Calculated properties

| Crystal | Symmetry | System | Theory | Remark | Result |
|---|---|---|---|---|---|
| Cl-covered Si(110) | - | band of the symmetric Si-Cl stretch of Cl bonded to Si (one mode per cell) at the reacting site after the step SiCl2(g) + Cl* → SiCl3* (at a surface Si atom), 1.3 nm² cell | PBEsol | not checked against measurements; the product may have lower forms; rough, from few k-points | in-plane IR intensity per cell (x + y) 4.0 km/mol |
| adsorbate-free Ru(0001) | - | C atom (bonded to 3 H and C; one of 3 alike) of intact adsorbed (2,4-dimethylpentadienyl)(ethylcyclopentadienyl)ruthenium, areal coverage of 0.99 per square nanometer | r²SCAN+rVV10 | partly dissociated, with a bond stretched by over 18% | minimum C–H bond length 1.09 Å; C-H bond length (max) 1.10 Å; carbon–carbon bond length 1.51 Å; height relative to the topmost heavy atom of the surface before adsorption 3.6 Å |
| clean C54-TiSi2(001) surface | - | reaction Ru(tmm)(CO)3 → Ru(CO)3* + tmm* (Ru(tmm)(CO)3 = tricarbonyl(trimethylenemethane)ruthenium) at a full inhibitor layer of pyridine (bound by pyridine → C5H4N* + H*; 3.8 per nm²), less one molecule per cell,, 1.57 nm² surface unit cell | r²SCAN+rVV10 | not checked against measurements; from a constrained structure, not a true saddle; the inhibitors move aside, over an unknown barrier; the slab has a lower form; the true top may be higher | ETS − E(separated reactants) 1.31 eV; activation barrier relative to the adsorbed state 1.97 eV; shift of the transition-state energy by the inhibitor, inhibited less uninhibited surface, each at its best site 4.03 eV |
| fluorite-type cobalt disilicide | Fm-3m | Pt–vacancy defect pair (Pt_Co–V_Co), in the energetically most favorable arrangement on its migration route | RPBE | a rival form or path lies close; not checked against measurements | minimum principal component of the elastic dipole tensor (positive = expansive) 3.6 eV; middle principal value of the elastic dipole tensor Pij (positive = expands the crystal) 4.4 eV; largest principal value of the elastic dipole tensor (positive for lattice expansion) 4.4 eV |
| Al(CH3)2Cl adsorbed on the Rh(211) surface | - | - | rev-vdW-DF2 | some starts fell apart, so it may be short-lived | shortest adsorbate-to-substrate Al–Rh bond distance 2.45 Å; shortest adsorbate-to-substrate C–Rh bond distance 2.12 Å; shortest adsorbate-to-substrate Cl–Rh bond distance 2.42 Å; r_max(Al–C), adsorbate-internal bonds 2.42 Å; Al–Cl bond distance in the adsorbate 2.31 Å |
| the gas-phase dissociative ionization e⁻ + Zr(NMe2)(OH)3 → Zr(NMe2)(OH)2 + OH⁺ + 2 e⁻ | - | - | ωB97M-V//ωB97X-D3(BJ) | not checked against measurements | thermodynamic energy threshold E_thr at 0 K 18.33 eV |
| amorphous SiO2 surface with an OH density of 4.1 nm⁻² | - | reaction O-H* + HfI4 → O-HfI3* + HI at a full inhibitor layer of bis(dimethylamino)dimethylsilane (bound by SiMe2(NMe2)2 + H* → SiC4H12N* + C2H7N; 2.1 per nm²), less one molecule per cell,, 1.45 nm² surface unit cell | r²SCAN+rVV10 | an unconfirmed saddle; one patch of a glass that a learned potential made; the reference layer relaxed to a lower form; the slab has a lower form | Bader charge of the reacting O atom at the transition state -1.46 e; Bader charge of the reacting H atom at the transition state 0.27 e; Bader charge of the reacting Hf atom at the transition state 2.26 e; Bader charge of the reacting I atom at the transition state -0.31 e |
| the gas-phase dissociative ionization e⁻ + AcOMe → OAc + CH3⁺ + 2 e⁻ | - | parent molecule: methyl acetate | CCSD(T)//ωB97X-D3(BJ) | - | thermodynamic energy threshold E_thr at 0 K 13.53 eV |
| the gas-phase reaction BH2(CF3) → BH2 + CF3 | - | - | a collision-limit estimate on ωB97M(2)//PBE0-D3(BJ) | not checked against measurements | upper bound on log10(k∞/s⁻¹) at 200 °C -29.9; upper bound on log10(k∞/s⁻¹) at 300 °C -21.5; upper bound on log10(k∞/s⁻¹) at 400 °C -15.7 |
| cluster of 5 Mo atoms on freestanding single-layer MoS2 with one S vacancy per 16 top-layer S sites | - | most stable structure located, not reacted with the substrate | r²SCAN+rVV10 | this method missed its lab check | energy per atom above the bulk-metal reference 2.22 eV; average energy per atom needed to remove all atoms of the cluster from the surface to vacuum as free atoms 3.77 eV |
| hydrogenated amorphous silicon nitride (a-SiN:H, 20 at.% H, Si44N62H26 supercell) | - | reaction Si-H + H2S → Si-SH + H2 of one molecule with one Si-H bond, one typical 1.47 Å Si–H bond, bonded neighbours: 1 H and 3 N for the target Si, 1 Si for the outgoing H | r²SCAN+rVV10 | barely checked against measurements; the glass is a bond-switching model; other bonds change too; probably about 0.2 eV too low, to judge by coupled cluster on molecules; leaves out any barrier to the bond's final parting | TS energy (relative to the isolated molecule and bare glass) 1.98 eV; E_act with respect to the molecule's most favorable state next to the bond 1.65 eV |
| CH3CN on Al/Ni-terminated NiAl(110) | - | - | rev-vdW-DF2 | - | change in zero-point energy upon adsorption 0.02 eV; net Bader charge of the adsorbate -1.48 e; ΔΦ (after minus before adsorption) at one adsorbate per 0.94 nm² -0.45 eV; highest harmonic vibrational frequency of the adsorbate 3023 cm-1 |
| reaction of TaCl5 with CH3OH to form Ta(CH3O)Cl4 and HCl in the gas phase | - | - | PW6B95-D3(BJ)//ωB97X-D3(BJ) | the same calculation in ωB97M-V missed its lab check on transition metals' reaction enthalpies | ΔH of reaction at 298 K -33.3 kJ/mol |
| CH3CHC(O)CHCHCCH* → CH2CHC(O)CHCHCCH* + H* on Mo(110) | - | - | rev-vdW-DF2 | - | dTS(C-H), breaking bond 1.50 Å; TS imaginary mode frequency with a frozen slab (absolute value) 978 cm-1; net charge on the adsorbate at the saddle point (Bader partitioning) -2.39 e; zero-point vibrational energy correction to the forward reaction barrier -0.10 eV |
| bare RuAl(110) | - | Hf atom (bonded to 3 N and C, and to Ru and Al of the surface) of intact adsorbed HfCp(NMe2)3, coverage 1.00 per nm² | PBEsol ΔSCF on r²SCAN+rVV10 geometries | not checked against measurements; partly dissociated, with a bond stretched by over 18%; at best metastable, as a reacted form is lower; less sure for a transition metal in a compound | core-level Hf 4f7/2 binding-energy shift (relative to Hf bonded to 3 N and 5 C in gaseous HfCp(NMe2)3, after adding the adsorbate-free surface's work function) -0.65 eV |
| Mo3Si (trimolybdenum silicide) | Pm-3n | H interstitial, at 1 bar H2, assuming no compound formation | r2SCAN | not checked against measurements | log₁₀ solubility of H (H/host atomic ratio) at 100 °C -18.6; log₁₀ solubility of H (H/host atomic ratio) at 400 °C -11.8; log₁₀ solubility of H (H/host atomic ratio) at 800 °C -8.5 |